We ran r²SCAN on HfO₂:Ba (Pca2₁, 6.25% cation-site substitution, 3.12% of O sites vacant for charge balance) (fully relaxed, single Hf₃₀Ba₂O₆₂ SQS) (remark: not checked against measurements) and found that its lattice constant a is 5.295 Å, its lattice constant b is 5.030 Å and its lattice constant c is 5.121 Å.

We ran CCSD(T)//ωB97X-D3(BJ) on gaseous SiHCl2 (name: dichlorosilyl radical) (remark: not checked against measurements) and found that its vertical ionization energy is 8.92 eV, its vertical electron affinity is 1.47 eV and its anion vertical detachment energy is 3.10 eV.

When the reaction aniline → NHPh* + H* (by N-H scission) on Co native oxide surface model: wurtzite CoO(0001), 5.7 OH/nm², all bridging (1.40 nm² periodic slab model) is calculated with r²SCAN+rVV10 (remark: this method missed its lab check on barriers; a lower path may exist), the transition-state energy (relative to the separated reactants) is -0.53 eV.

We ran r²SCAN with half a core hole on an O atom (of a hydroxyl; neighbours Ga at 1.87 Å (which has 4 O), Ga at 1.94 Å (6 O); H at 1.007 Å; 1.01 Å from the defect) at interstitial H (charge +1; as a hydroxyl; nearest metals Ga at 2.3 Å, In at 2.4 Å, Ga at 2.5 Å, Ga at 2.8 Å and In at 3.0 Å) in amorphous multicomponent oxide with In, Ga and Zn cations in a mole ratio of 2:1:1 (remark: such values missed their lab check; a learned potential made the glass) and found that its shift of the onset of the O K-edge absorption (relative to the same atom without the defect) is 1.83 eV and its shift of the centroid of the O K-edge absorption (relative to the same atom without the defect) is 1.43 eV.

We ran LC-ωPBE-D3(BJ)/SMD//B3LYP-D4 on the aqueous cleavage of the In-As bond of InCl2(H2O)-AsH2 (a cluster model of InAs) by HF (3 further explicit waters, etchant at 1 mol/L, a path on which the metal first binds the new group) (remark: this method missed its lab check; includes the metal's uptake of water; the metal may hold too few waters) and found that its Gibbs energy of the reactant complex relative to the separated reactants (25 °C) is 12.3 kJ/mol, its Gibbs energy of the first transition state relative to the separated reactants (In-F forms and H transfer, 25 °C) is 30.5 kJ/mol, its Gibbs energy of the first intermediate relative to the separated reactants (with the bond whole and a new group other than water on the metal, 25 °C) is 13.8 kJ/mol, its Gibbs energy of the second transition state relative to the separated reactants (H transfer, 25 °C) is 50.5 kJ/mol, its Gibbs energy of the second intermediate relative to the separated reactants (with the bond whole and a new group other than water on the metal, 25 °C) is 6.4 kJ/mol and its Gibbs energy of the product complex relative to the separated reactants (25 °C) is 17.2 kJ/mol.

We ran ωB97X-D3(BJ) on gaseous SiH2(NH2)2⁺ (doublet, cation of: diaminosilane) and found that its Si-H distance (center to ligand) is 1.464 Å, its Si-N distance (center to ligand) is 1.754 Å, its H-Si-H angle is 120 degrees, its smallest H-Si-N angle is 110 degrees, its largest H-Si-N angle is 111 degrees and its N-Si-N angle is 91 degrees.

We ran r²SCAN+rVV10 on r²SCAN geometries on an extra K atom in amorphous Si4O5N2 (charge +1, mean over cells) (remark: not checked against measurements; a learned potential made the glass) and found that its barrier to migrate 10 Å from its lowest site is 1.93 eV.

We ran HSE06 on r²SCAN geometries on an O atom (bonded to 2 In and 2 Zn; 3.14 Å from the defect) at interstitial H (charge +1; as a hydroxyl; nearest metals Ga at 2.4 Å, In at 2.4 Å, In at 2.7 Å, Zn at 2.8 Å and Zn at 3.0 Å) in amorphous In-Ga-Zn oxide (In:Ga:Zn = 2:1:2) (remark: such values missed their lab check; a learned potential made the glass) and found that its quadrupole coupling C_Q of ¹⁷O is 3.67 MHz.

When an isolated pair of neutral Cs and Bi atoms (lowest electronic state found, relative to the separate atoms) is calculated with scalar-relativistic ωB97M-V (remark: not checked against measurements), the interaction energy (0.4 Å apart) is 9535.1 eV, the interaction energy (0.45 Å apart) is 6726.4 eV, the interaction energy (0.5 Å apart) is 4904.6 eV, the interaction energy (0.6 Å apart) is 2740.0 eV, the interaction energy (0.7 Å apart) is 1607.4 eV and the interaction energy (0.8 Å apart) is 995.8 eV.

When an O atom (bonded to 3 In; 3.09 Å from the defect) at interstitial H (charge -1; as H on metal; nearest metals In at 1.8 Å, Ga at 2.3 Å, Ga at 2.7 Å, Zn at 2.8 Å and Zn at 3.0 Å) in amorphous multicomponent oxide with In, Ga and Zn cations in a mole ratio of 4:2:3 is calculated with r²SCAN (remark: not checked against measurements; a learned potential made the glass; usually not the lowest form at this charge; without the cell's charged background, about 0.2 eV higher per unit of positive charge; with the core hole its sign may differ), the initial-state O 1s binding-energy shift (relative to its element's mean in the defect-free film) is -0.35 eV and the initial-state O 1s binding-energy shift (relative to the same atom without the defect) is 0.02 eV.

When PF_ads → F_ads + P_ads on the (111) surface of iridium is calculated with RPBE//rev-vdW-DF2 (remark: not checked against measurements), the reaction energy (each species adsorbed separately) is 0.64 eV.

When the gas-phase electron-impact dissociative ionization H₂NCH₂CH₂NH₂ + e⁻ → NH₂CH₂CH₂⁺ (rearranged) + NH₂ + 2e⁻ (parent molecule: ethylenediamine) is calculated with B2GP-PLYP-D3(BJ)//ωB97X-D3(BJ) (remark: this method's mean absolute error is over its lab check's limit), the thermochemical threshold energy at 0 K is 8.76 eV.